DFT results

We ran r²SCAN+rVV10 on PtCs4CO3 (No. 8) and found that its density is 5.64 g/cc and its cohesive energy of the solid is 4.13 eV/atom. When Cs2SeS2 (No. 36) is calculated with GGA-PBE, the density is 3.64 g/cc, the E_hull (compound itself excluded from the hull) is 0 meV/atom and the cohesive energy of the solid is 2.87 eV/atom.